- ZrFe6Si3Ge3 [P3m1]: TPSS (remark: not the ground state; doubtful: it includes the strain energy of another functional's geometry) mixing energy relative to ZrFe₆Ge₆ and ZrFe₆Si₆ in the P6/mmm structure 14.29 meV per atom